Calculated properties

C8H6Cl3NO [Pc] by r²SCAN+rVV10 → N 2p orbital occupancy per atom 3.8, barycentre of the filled part of the N 2p band referenced to the valence band edge E_v -6.03 eV, Cl 3p orbital occupancy per atom 5.0, barycentre of the filled part of the Cl 3p band referenced to the valence band edge E_v -3.45 eV
Al1 Ga4 Mn1 [I4/mcm] by r2SCAN → B_0 71 GPa